Calculated properties

[binary-encounter-Bethe (BEB) theory on G0W0 levels//ωB97X-D3(BJ)] gaseous SnF2Cl, name: chlorodifluorotin (remark: not checked against measurements): total cross section for ionization by electron impact at 12 eV = 0.0657 Å², total cross section for ionization by electron impact at 15 eV = 0.664 Å², total cross section for ionization by electron impact at 20 eV = 2.59 Å², total cross section for ionization by electron impact at 30 eV = 5.44 Å², total cross section for ionization by electron impact at 50 eV = 8.00 Å², total cross section for ionization by electron impact at 70 eV = 8.74 Å²
[binary-encounter-Bethe (BEB) theory on G0W0 levels//ωB97X-D3(BJ)] gaseous RuHCl2, name: dichlorohydridoruthenium (remark: not checked against measurements): total cross section for ionization by electron impact at 12 eV = 0.307 Å², total cross section for ionization by electron impact at 15 eV = 2.12 Å², total cross section for ionization by electron impact at 20 eV = 5.30 Å², total cross section for ionization by electron impact at 30 eV = 9.28 Å², total cross section for ionization by electron impact at 50 eV = 12.3 Å², total cross section for ionization by electron impact at 70 eV = 12.8 Å²
[binary-encounter-Bethe (BEB) theory on G0W0 levels//ωB97X-D3(BJ)] gaseous Nb(CF3)Cl4, name: tetrachloro(trifluoromethyl)niobium (remark: not checked against measurements): total cross section for ionization by electron impact at 12 eV = 0.0922 Å², total cross section for ionization by electron impact at 15 eV = 1.99 Å², total cross section for ionization by electron impact at 20 eV = 6.80 Å², total cross section for ionization by electron impact at 30 eV = 13.9 Å², total cross section for ionization by electron impact at 50 eV = 20.2 Å², total cross section for ionization by electron impact at 70 eV = 21.9 Å²
[binary-encounter-Bethe (BEB) theory on G0W0 levels//ωB97X-D3(BJ)] gaseous InEtCl2, name: dichloro(ethyl)indium (remark: not checked against measurements): total cross section for ionization by electron impact at 12 eV = 0.377 Å², total cross section for ionization by electron impact at 15 eV = 2.53 Å², total cross section for ionization by electron impact at 20 eV = 6.49 Å², total cross section for ionization by electron impact at 30 eV = 11.8 Å², total cross section for ionization by electron impact at 50 eV = 16.0 Å², total cross section for ionization by electron impact at 70 eV = 16.9 Å²
[binary-encounter-Bethe (BEB) theory on G0W0 levels//ωB97X-D3(BJ)] gaseous IrO2Cl2, name: dichlorodioxoiridium (remark: not checked against measurements): total cross section for ionization by electron impact at 12 eV = 0.203 Å², total cross section for ionization by electron impact at 15 eV = 1.48 Å², total cross section for ionization by electron impact at 20 eV = 4.62 Å², total cross section for ionization by electron impact at 30 eV = 9.18 Å², total cross section for ionization by electron impact at 50 eV = 13.3 Å², total cross section for ionization by electron impact at 70 eV = 14.3 Å²
[binary-encounter-Bethe (BEB) theory on G0W0 levels//ωB97X-D3(BJ)] gaseous GaBr3, name: gallium tribromide (remark: not checked against measurements): total cross section for ionization by electron impact at 12 eV = 0.469 Å², total cross section for ionization by electron impact at 15 eV = 3.05 Å², total cross section for ionization by electron impact at 20 eV = 6.96 Å², total cross section for ionization by electron impact at 30 eV = 11.5 Å², total cross section for ionization by electron impact at 50 eV = 14.6 Å², total cross section for ionization by electron impact at 70 eV = 14.9 Å²
[binary-encounter-Bethe (BEB) theory on G0W0 levels//ωB97X-D3(BJ)] gaseous ZrMeF3, name: trifluoro(methyl)zirconium (remark: not checked against measurements): total cross section for ionization by electron impact at 12 eV = 0.138 Å², total cross section for ionization by electron impact at 15 eV = 0.539 Å², total cross section for ionization by electron impact at 20 eV = 2.59 Å², total cross section for ionization by electron impact at 30 eV = 5.86 Å², total cross section for ionization by electron impact at 50 eV = 9.02 Å², total cross section for ionization by electron impact at 70 eV = 10.2 Å²
[binary-encounter-Bethe (BEB) theory on G0W0 levels//ωB97X-D3(BJ)] gaseous SiEt3Cl, name: chlorotriethylsilane (remark: not checked against measurements): total cross section for ionization by electron impact at 12 eV = 0.481 Å², total cross section for ionization by electron impact at 15 eV = 3.11 Å², total cross section for ionization by electron impact at 20 eV = 9.05 Å², total cross section for ionization by electron impact at 30 eV = 17.5 Å², total cross section for ionization by electron impact at 50 eV = 23.9 Å², total cross section for ionization by electron impact at 70 eV = 25.0 Å²
[binary-encounter-Bethe (BEB) theory on G0W0 levels//ωB97X-D3(BJ)] gaseous SF5, name: sulfur pentafluoride (remark: not checked against measurements): total cross section for ionization by electron impact at 12 eV = 0.00654 Å², total cross section for ionization by electron impact at 15 eV = 0.0861 Å², total cross section for ionization by electron impact at 20 eV = 0.848 Å², total cross section for ionization by electron impact at 30 eV = 3.31 Å², total cross section for ionization by electron impact at 50 eV = 6.27 Å², total cross section for ionization by electron impact at 70 eV = 7.63 Å²
[binary-encounter-Bethe (BEB) theory on G0W0 levels//ωB97X-D3(BJ)] gaseous AlMe(OMe)2, name: dimethoxo(methyl)aluminium (remark: not checked against measurements): total cross section for ionization by electron impact at 12 eV = 0.387 Å², total cross section for ionization by electron impact at 15 eV = 1.75 Å², total cross section for ionization by electron impact at 20 eV = 5.20 Å², total cross section for ionization by electron impact at 30 eV = 10.3 Å², total cross section for ionization by electron impact at 50 eV = 14.6 Å², total cross section for ionization by electron impact at 70 eV = 15.6 Å²
[binary-encounter-Bethe (BEB) theory on G0W0 levels//ωB97X-D3(BJ)] gaseous Mo(iPr)F5, name: pentafluoro(isopropyl)molybdenum (remark: not checked against measurements): total cross section for ionization by electron impact at 12 eV = 0.0911 Å², total cross section for ionization by electron impact at 15 eV = 0.655 Å², total cross section for ionization by electron impact at 20 eV = 3.86 Å², total cross section for ionization by electron impact at 30 eV = 9.70 Å², total cross section for ionization by electron impact at 50 eV = 15.5 Å², total cross section for ionization by electron impact at 70 eV = 17.6 Å²
[binary-encounter-Bethe (BEB) theory on G0W0 levels//ωB97X-D3(BJ)] gaseous SnCl3(hfac), name: trichloro(hexafluoroacetylacetonato)tin (remark: not checked against measurements): total cross section for ionization by electron impact at 12 eV = 0.139 Å², total cross section for ionization by electron impact at 15 eV = 2.33 Å², total cross section for ionization by electron impact at 20 eV = 7.55 Å², total cross section for ionization by electron impact at 30 eV = 16.9 Å², total cross section for ionization by electron impact at 50 eV = 26.2 Å², total cross section for ionization by electron impact at 70 eV = 29.2 Å²
[binary-encounter-Bethe (BEB) theory on G0W0 levels//ωB97X-D3(BJ)] gaseous TaCl4(OAc), name: (acetato)tetrachlorotantalum (remark: not checked against measurements): total cross section for ionization by electron impact at 12 eV = 0.232 Å², total cross section for ionization by electron impact at 15 eV = 2.88 Å², total cross section for ionization by electron impact at 20 eV = 8.63 Å², total cross section for ionization by electron impact at 30 eV = 16.7 Å², total cross section for ionization by electron impact at 50 eV = 23.5 Å², total cross section for ionization by electron impact at 70 eV = 25.0 Å²
[binary-encounter-Bethe (BEB) theory on G0W0 levels//ωB97X-D3(BJ)] gaseous Ge2H6, name: digermane (remark: not checked against measurements): total cross section for ionization by electron impact at 12 eV = 0.285 Å², total cross section for ionization by electron impact at 15 eV = 2.03 Å², total cross section for ionization by electron impact at 20 eV = 4.72 Å², total cross section for ionization by electron impact at 30 eV = 8.08 Å², total cross section for ionization by electron impact at 50 eV = 9.88 Å², total cross section for ionization by electron impact at 70 eV = 9.77 Å²
[binary-encounter-Bethe (BEB) theory on G0W0 levels//ωB97X-D3(BJ)] gaseous AsH3, name: arsine (remark: not checked against measurements): total cross section for ionization by electron impact at 12 eV = 0.291 Å², total cross section for ionization by electron impact at 15 eV = 1.16 Å², total cross section for ionization by electron impact at 20 eV = 2.63 Å², total cross section for ionization by electron impact at 30 eV = 4.43 Å², total cross section for ionization by electron impact at 50 eV = 5.44 Å², total cross section for ionization by electron impact at 70 eV = 5.40 Å²
[binary-encounter-Bethe (BEB) theory on G0W0 levels//ωB97X-D3(BJ)] gaseous SiCl3I, name: trichloroiodosilane (remark: not checked against measurements): total cross section for ionization by electron impact at 12 eV = 0.534 Å², total cross section for ionization by electron impact at 15 eV = 2.90 Å², total cross section for ionization by electron impact at 20 eV = 7.46 Å², total cross section for ionization by electron impact at 30 eV = 13.3 Å², total cross section for ionization by electron impact at 50 eV = 17.4 Å², total cross section for ionization by electron impact at 70 eV = 17.7 Å²